[r2SCAN+rVV10] free-standing (001) slab of polar orthorhombic (Pca21) Hf0.5Zr0.5O2 with 6 cation layers, polarization parallel to c, Hf and Zr on alternate planes, 1×2 cell, 2 × (OH⁻ added at the polarization's positive face, H⁺ added at its negative face), 2 Sm substituting Hf and 1 O vacancy per 53 Å² cell, dopants in the outermost cation layer at the polarization's positive face (remark: not checked against measurements; includes a lasting rearrangement of the host): average effective coordination number of Sm = 6.15, average bond length d_avg at the Sm site = 2.374 angstrom, average Bader charge on the samarium atoms = 2.16 e, Sm–Sm nearest-neighbour separation = 3.59 angstrom, shortest Sm–V_O distance = 1.81 angstrom, mean per-bond change in bond vector at large distances from the dopants = 0.01 angstrom